formula  case  functional  average transverse effective charge Z*T of Ba [e]  average transverse effective charge Z*T of Hf [e]  average transverse effective charge Z*T of Zr [e]  average transverse effective charge Z*T of O [e]
monoclinic (P21/c) Hf0.5Zr0.5O2 with Ba on 6.25% of the cation sites and compensating vacancies on 3.12% of the O sites  clamped to the polar phase's (111) plane at 0% biaxial strain, in its own lowest orientation, one quasi-random Hf15Zr15Ba2O62 cell  r²SCAN+rVV10  2.88  5.20  5.23  -2.62